Computed values

| Formula | Symmetry | Case | Functional | Remark | Result |
|---|---|---|---|---|---|
| BaMgZn | P4/nmm | - | v2-sregTM | doubtful: the average over energy may be far from the value at the Fermi level itself, and can even change the other way | DOS near EF (about ±0.2 eV) 0.798 states/eV per atom |
| ZrIr2In | P4/mmm | - | DFT (LDA) | - | DOS near EF (about ±0.2 eV) 0.368 states/eV per atom |
| Si₅CGe₄ | R3m | under uniaxial strain of -2% in the [0001] direction | DFT-r2SCAN | - | DOS near EF (about ±0.2 eV) 0.051 states/eV per atom; E_strain 5.111 meV atom⁻¹; uniaxial tensile stress (negative in compression) -4.287 GPa |
| LiZrSe₂ | P3̄m1 | under uniaxial strain of +1.5% in the [0001] direction | TM | - | DOS near EF (about ±0.2 eV) 0.393 states/eV per atom; average vF 5.297 10⁵ m/s; E_strain 1.084 meV atom⁻¹; uniaxial tensile stress (negative in compression) 1.310 GPa |
| LaRuCoAs₂ | I4̄m2 | - | DFT-HSE06 | - | DOS near EF (about ±0.2 eV) 0.272 states/eV per atom; G_VRH 64.63 GPa; aggregate Young's modulus Y (VRH) 164.4 GPa; elastic stiffness coefficient c11 250.8 GPa; elastic stiffness coefficient c12 78.45 GPa; elastic stiffness coefficient c13 85.49 GPa |
| omega-phase titanium | - | +2.4% strain along the [11̄00] axis, no transverse cell relaxation | DFT-r2SCAN | doubtful: the average over energy may be far from the value at the Fermi level itself, and can even change the other way | DOS near EF (about ±0.2 eV) 0.845 states/eV per atom |
| Hf₂Zr₂CN₃ | Cmmm | - | DFT (LDA) | - | DOS near EF (about ±0.2 eV) 0.262 states/eV per atom |
| GaSb₂BAs₄ | P3m1 | - | DFT-HSE06 | - | DOS near EF (about ±0.2 eV) 0.325 states/eV per atom |
| Au₂HgGeTe₄ | I4̄2m | under uniaxial strain of -0.5% in the [100] direction | DFT-r2SCAN | - | DOS near EF (about ±0.2 eV) 0.106 states/eV per atom; E_strain 0.065 meV atom⁻¹; uniaxial tensile stress (negative in compression) -0.131 GPa |
| HfGe₂ (hafnium digermanide) | Fddd | constrained to the TiGe₂ lattice | LDA (VWN) | - | DOS near EF (about ±0.2 eV) 0.284 states/eV per atom |
| B2 cobalt monosilicide | - | - | HSEsol | - | DOS near EF (about ±0.2 eV) 0.086 states/eV per atom; degree of spin polarisation around EF 49.38 %; largest local spin magnetic moment μ_spin 1.064 μB |
| Hf₂RuN₃ | Immm | - | DFT-HSE06 | - | DOS near EF (about ±0.2 eV) 0.188 states/eV per atom; G_VRH 121.1 GPa; aggregate Young's modulus Y (VRH) 318.3 GPa; Poisson's ratio (Voigt–Reuss–Hill average) 0.314; isotropic aggregate VP 5.974 km s⁻¹; aggregate shear-wave velocity VS 3.109 km s⁻¹ |
| Zr₃W | Immm | constrained to the Ta₃W lattice | WC | - | DOS near EF (about ±0.2 eV) 1.213 states/eV per atom; average vF 4.093 10⁵ m/s |
| TaPt₂Cu | Pmmm | - | DFT-HSE06 | - | DOS near EF (about ±0.2 eV) 0.360 states/eV per atom; average vF 7.427 10⁵ m/s; G_VRH 102.0 GPa; aggregate Young's modulus Y (VRH) 268.4 GPa; Poisson's ratio (Voigt–Reuss–Hill average) 0.315; isotropic aggregate VP 4.619 km s⁻¹ |
| AsP | P3̄m1 | at p = 4 GPa | rVV10 | - | DOS near EF (about ±0.2 eV) 0.165 states/eV per atom; average vF 7.830 10⁵ m/s |
| TiIrCoAl | F4̄3m | constrained to the HfIrCoAl lattice | MN12-SX | - | DOS near EF (about ±0.2 eV) 0.211 states/eV per atom; degree of spin polarisation around EF 100 %; largest local spin magnetic moment μ_spin 1.746 μB |
| CrMo₃Ru₂ | R3̄m | (112̄0) biaxial strain, ε∥ = +2.4%, ε⊥ = 0 | r2SCAN+SOC | doubtful | DOS near EF (about ±0.2 eV) 0.672 states/eV per atom |
| TiNbSiC | P6₃mc | - | DFT-HSE06 | - | DOS near EF (about ±0.2 eV) 0.326 states/eV per atom |
| HgAuBi₂As₂ | Pm | - | optB86b-vdW | doubtful | DOS near EF (about ±0.2 eV) 0.370 states/eV per atom |
| LaInAlGe₂ | P3m1 | constrained to the SrInAlGe₂ lattice | DFT-PBEsol | - | DOS near EF (about ±0.2 eV) 0.464 states/eV per atom; ħω_p (directional average) 4.030 eV; ωp ∥ c 2.903 eV; product of resistivity and electron mean free path, averaged over directions 18.18 10⁻¹⁶ Ω m²; ab-plane ρ × λ 14.94 10⁻¹⁶ Ω m²; ρ0 × λ (∥ c) 32.19 10⁻¹⁶ Ω m² |
| HfZr2TiN4 | P-6m2 | - | DFT-HSE06 | - | DOS near EF (about ±0.2 eV) 0.254 states/eV per atom |
| LaScPt2Zn | I-4m2 | - | DFT-PBEsol | - | DOS near EF (about ±0.2 eV) 0.704 states/eV per atom; G_VRH 20.01 GPa; aggregate Young's modulus Y (VRH) 56.66 GPa; elastic stiffness coefficient c11 131.1 GPa; elastic stiffness coefficient c12 101.0 GPa; elastic stiffness coefficient c13 94.47 GPa |
| V3S2 | I4/mmm | - | r2SCAN+D3(BJ) | - | DOS near EF (about ±0.2 eV) 0.662 states/eV per atom |
| Ti₂ZrS₄Se₂ | P3m1 | - | optPBE-vdW | - | DOS near EF (about ±0.2 eV) 0.198 states/eV per atom |
| Ti₂PtPd | Cmmm | - | SCAN | - | DOS near EF (about ±0.2 eV) 1.063 states/eV per atom; average vF 3.769 10⁵ m/s |
| TiV₄AlC₂ | P6̄m2 | - | DFT-HSE06 | - | DOS near EF (about ±0.2 eV) 0.524 states/eV per atom |
| PtIrAl2 | Fm-3m | - | DFT-r2SCAN | - | DOS near EF (about ±0.2 eV) 0.581 states/eV per atom; average vF 5.283 10⁵ m/s |
| HfPtPdAu | I4̄m2 | constrained to the HfPtPdCu lattice | AM05 | - | DOS near EF (about ±0.2 eV) 0.268 states/eV per atom; average vF 6.969 10⁵ m/s |
| BaSrFe₂C₆ | Fm3̄m | - | DFT-PBEsol | - | DOS near EF (about ±0.2 eV) 0.876 states/eV per atom; degree of spin polarisation around EF 25.66 %; largest local spin magnetic moment μ_spin 0.938 μB |
| L10 VIr | P4/mmm | strained +5.4% in shear between [110] and [001] | DFT (LDA) | - | DOS near EF (about ±0.2 eV) 1.110 states/eV per atom; average vF 4.336 10⁵ m/s |
| TiRuRh₂ | P4/mmm | - | OFR2 | - | DOS near EF (about ±0.2 eV) 1.067 states/eV per atom; average vF 3.921 10⁵ m/s |
| MnCo₂Sn₄ | R3̄m | - | DFT-PBEsol | - | DOS near EF (about ±0.2 eV) 0.400 states/eV per atom; G_VRH 50.97 GPa; aggregate Young's modulus Y (VRH) 135.2 GPa; elastic stiffness coefficient c11 186.8 GPa; elastic stiffness coefficient c12 100.5 GPa; elastic stiffness coefficient c13 93.04 GPa |